DFT results

According to DFT (r2SCAN), a complex of added hydrogen and a trivalent carbon center (back-bonded to three Si) near the interface in structural model 2 of SiO2-covered polar-face 4H-SiC (0.9 Å into the 4H-SiC from interface 2, the C face, (000-1), of 4H-SiC against SiO2) (remark: one site in one model; a lower structure may be missing; the same calculation in HSE06 missed its lab check) has a binding energy (positive if bound) relative to interstitial H 7.2 Å into the 4H-SiC, Fermi level at the VBM of 4H-SiC of 3.12 eV, an E_bind(H) w.r.t. H_i 7.2 Å into 4H-SiC, positive if bound, EF = E_midgap of 4H-SiC of 4.42 eV and a hydrogen binding energy (> 0 if bound) relative to the interstitial 7.2 Å within 4H-SiC, EF at the CBM of 4H-SiC of 2.21 eV.

At the transition-state theory on r²SCAN+rVV10 level, the etch step (*Ge)SiHCl2 → *GeH + SiCl2(g) (SiCl2 leaving) on Ge(111), with one H on each top Ge atom (1.25 nm² cell) (remark: this method missed its lab check on barriers) shows a log (base 10) of the elementary rate constant for barrier crossing, in 1/s, at a temperature of 25 °C of -21.8, a log (base 10) of the elementary rate constant for barrier crossing, in 1/s, at a temperature of 250 °C of -6.8 and a log (base 10) of the elementary rate constant for barrier crossing, in 1/s, at a temperature of 600 °C of 1.2.